Relaxed structures from a DFT study of a Si dangling bond (backed by two Si and one Ge, a centre of the Pb family) near the interface of SiO2 on Si0.75Ge0.25(001) strained to Si

They can include metastable forms and reference structures, such as a clean host or a free molecule. Learned potentials proposed many of the starting structures, and made any amorphous part.

A reaction's end (Ge20H6O69Si113, charge +1, net moment 1 μB), relaxed in r2SCAN:
208
Lattice="10.8886 0 0 0 10.8886 0 0.5327 0.1803 30.2467" pbc="T T T"
O 8.335 2.7 0.246
O 2.818 8.193 0.157
Si 4.406 4.107 0.617
Si 1.662 7.094 0.583
Si 3.94 9.316 0.617
Si 1.278 1.271 0.689
Si 7.254 1.557 0.745
Si 7.45 7.367 0.741
Si 9.141 9.095 0.726
Si 9.452 3.77 0.825
Si 2.819 5.408 1.841
Si 5.584 8.196 1.934
Si 2.824 0.037 1.96
Si 5.682 2.761 2.042
Si 8.321 5.518 1.955
Si 0.093 8.198 1.956
Si 8.294 10.841 2.086
Si 0.055 2.599 2.172
Si 4.203 6.774 3.245
Si 4.212 1.4 3.31
Si 1.502 4.068 3.306
Si 1.467 9.551 3.325
Si 6.997 4.146 3.379
Si 9.697 6.802 3.362
Si 6.851 9.547 3.395
Si 9.612 1.275 3.504
Si 2.867 8.17 4.649
Si 2.874 2.757 4.707
Ge 5.533 5.447 4.736
Si 8.295 8.183 4.706
Si 8.306 2.754 4.775
Ge 0.138 5.409 4.752
Ge 0.122 10.816 4.835
Ge 5.505 10.908 4.781
Ge 1.513 1.393 6.139
Si 4.189 4.08 6.142
Ge 1.53 6.832 6.119
Ge 6.939 6.838 6.135
Si 4.149 9.501 6.129
Ge 6.924 1.407 6.164
Si 9.659 4.059 6.167
Si 9.605 9.477 6.18
Si 5.542 2.759 7.548
Si 2.865 5.447 7.539
Si 8.299 5.429 7.52
Si 5.535 8.191 7.526
Si 11.001 8.153 7.531
Si 2.839 10.873 7.532
Si 8.285 10.886 7.545
Si 11.009 2.725 7.557
Si 4.175 1.387 8.864
Si 9.63 1.371 8.91
Si 1.509 4.07 8.886
Si 6.943 4.084 8.893
Si 4.197 6.829 8.907
Si 9.645 6.793 8.874
Si 1.471 9.516 8.883
Si 6.904 9.536 8.885
Si 8.282 8.165 10.218
Si 2.873 2.744 10.279
Si 8.29 2.747 10.297
Ge 5.565 5.434 10.3
Ge 10.998 5.407 10.272
Si 2.842 8.203 10.281
Ge 5.513 10.914 10.271
Ge 10.986 10.863 10.3
Si 9.576 9.479 11.641
Ge 1.522 1.377 11.68
Ge 6.876 1.42 11.701
Si 4.209 4.067 11.706
Si 9.648 4.068 11.7
Ge 1.505 6.795 11.672
Ge 6.968 6.833 11.692
Si 4.152 9.576 11.684
Si 10.919 8.11 13
Si 5.548 8.241 12.998
Si 8.202 10.828 12.994
Si 11.028 2.724 13.058
Si 2.905 5.447 13.081
Si 8.326 5.435 13.1
Si 2.842 10.913 13.147
Si 5.524 2.77 13.184
Si 9.581 1.3 14.251
Si 1.399 9.431 14.307
Si 1.551 4.064 14.409
Si 4.244 6.924 14.379
Si 6.855 9.535 14.436
Si 6.97 4.135 14.503
Si 9.647 6.8 14.494
Si 4.182 1.398 14.595
Si 10.884 10.769 15.582
Si 8.357 2.654 15.72
Si 2.828 8.253 15.724
Ge 11.099 5.428 15.821
Ge 5.747 5.747 15.824
Si 8.286 8.248 15.785
Si 3.021 2.984 15.954
Ge 5.525 10.839 15.986
O 1.055 0.939 16.255
Si 10.067 3.639 16.985
Si 4.197 4.623 17.09
Si 1.821 6.63 17.108
Si 9.415 9.781 17.109
Si 3.543 10.012 17.146
Si 7.26 1.159 17.162
Si 0.798 2.024 17.438
O 2.303 2.647 17.448
Ge 6.981 7.154 17.459
O 3.035 5.656 17.638
O 8.345 10.911 17.66
H 4.097 8.708 17.998
H 9.646 4.012 18.347
O 5.011 4.011 18.358
O 1.095 7.237 18.433
O 9.974 8.979 18.424
O 6.776 2.022 18.461
O 11.184 1.205 18.738
Si 5.466 8.468 18.706
Si 6.311 3.428 19.115
O 7.549 4.487 19.136
O 9.588 6.438 19.211
Si 10.632 7.695 19.179
Si 8.014 6.031 19.395
O 5.832 9.894 19.401
O 4.97 7.448 19.877
Si 10.928 1.272 20.333
O 5.849 3.157 20.622
O 9.341 1.232 20.707
O 11.051 8.171 20.664
O 0.692 2.653 20.828
Si 5.612 10.461 20.926
O 4.631 0.842 21.012
O 7.709 6.337 20.97
O 0.704 10.818 20.966
O 3.264 3.032 21.251
Si 4.713 2.394 21.477
Si 4.639 7.684 21.46
O 7.045 10.926 21.468
O 1.59 5.023 21.607
Si 10.931 9.481 21.608
O 3.099 7.286 21.72
Si 8.586 0.296 21.806
Si 1.771 3.4 21.764
O 4.95 9.245 21.775
O 9.347 9.755 21.841
O 5.581 6.751 22.37
Si 2.345 6.107 22.54
Si 7.072 6.133 22.455
O 7.023 4.572 22.901
O 5.221 2.559 23.007
O 0.768 9.211 23.013
O 8.683 1 23.248
O 1.465 2.871 23.256
O 3.471 5.261 23.339
O 1.363 6.747 23.642
O 7.868 6.979 23.578
Si 6.215 3.524 23.853
H 1.924 3.254 24.011
Si 0.719 8.12 24.197
O 10.105 7.796 24.628
Si 8.077 1.216 24.722
O 7.195 2.574 24.715
O 5.344 4.397 24.902
Si 3.913 5.133 24.879
Si 8.652 7.236 24.968
O 7.186 10.799 25.136
O 2.748 4.201 25.527
O 1.501 8.701 25.465
O 4.014 6.582 25.574
O 9.325 1.431 25.729
O 8.748 5.816 25.758
O 7.958 8.363 25.91
O 5.44 8.825 25.932
Si 6.883 9.554 26.138
H 2.906 10.671 26.203
O 0.761 2.681 26.369
Si 4.547 7.666 26.653
Si 2.204 9.48 26.69
Si 2.033 3.564 26.826
Si 10.159 2.228 26.852
O 9.367 3.602 27.216
Si 8.977 5.18 27.227
O 3.279 8.42 27.326
O 3.112 2.618 27.566
O 5.283 4.157 27.648
O 6.921 10.183 27.64
O 1.626 4.781 27.8
O 5.42 6.837 27.751
O 1.093 9.946 27.778
O 10.178 6.028 27.944
O 5.371 1.453 27.964
O 10.351 1.186 28.088
O 7.608 5.344 28.064
Si 4.563 2.823 28.238
Si 6.025 5.445 28.319
Si 6.154 0.237 28.704
Si 0.587 5.53 28.778
Si 11.02 10.765 28.784
O 9.907 9.747 29.399
O 1.391 6.735 29.5
O 5.104 10.205 29.532
H 7.695 7.317 29.555
O 7.224 0.936 29.69
O 4.41 3.118 29.831
O 10.939 4.456 29.855
O 5.763 5.368 29.929
H 2.333 2.399 29.95
O 0.947 0.337 30.103
